Computed values

We ran GGA-PBE on C<sub>2</sub>SiZr (No. 156) (uniaxial strain ∥ [1-100]: +1%) and found that its average lateral strain is -0.235 %. When N<sub>2</sub>RuW (No. 25) is calculated with DFT-LDA, the density is 12.75 g/cm3, the mean distance to the closest neighbouring atom is 2.099 Å, the a is 2.782 Å, the b lattice parameter is 2.867 Å, the cell length c is 5.111 Å and the mean distance between the ruthenium site and the 6 closest atoms is 2.241 Å.